| Crystal | System | Functional | Remark | Result |
|---|---|---|---|---|
| an O vacancy with added H near the interface of GeO2 on Ge(001) | 0.4 Å into the amorphous GeO2 from interface 1 | hybrid DFT (HSE06) | one site in one model; a metastable level; the passivant doesn't stay bonded at the defect; this method missed its lab check | thermodynamic charge-state transition energy (+1/0) from the top of the germanium valence band 0.52 eV; thermodynamic charge-state transition energy (0/-1) from the top of the germanium valence band 0.14 eV |
| near-interface O vacancy with incorporated H in the Al2O3/Ge(001) stack | 0.4 Å deep in a-Al2O3 from interface 1 (top (001) surface of Ge) | HISS | one site in one model; includes a wider rearrangement of the stack; its rebonding leaves an atom further out short of a bond; the same calculation in HSE06 missed its lab check | thermodynamic charge-state transition energy (+1/-1) from the top of the germanium valence band 0.88 eV |